Simulation summary

- Cu2Al3 (P-3m1), free-standing 0.43 nm thick (10-10) film, 4 atomic layers, both faces Al-terminated, 300 K, current along [1-210], by projection on atomic spheres: DFT (r2SCAN) ballistic conductance projected onto layer 1 from the top (Al), normalised to the total 16.5 %, G_layer/G_total (ballistic, layer 2 from the top, Al/Cu) 33.5 %
- Nb3Al (Pm-3n), free-standing 0.77 nm diameter [111] nanowire, 24 atoms per repeat, as Al6Nb18, 300 K, current along the wire, by projection on atomic spheres: DFT (r2SCAN) (remark: magnetic here, unlike the bulk, perhaps spuriously; functionals differ widely on its moments) ballistic conductance fraction at undercoordinated sites 95.0 %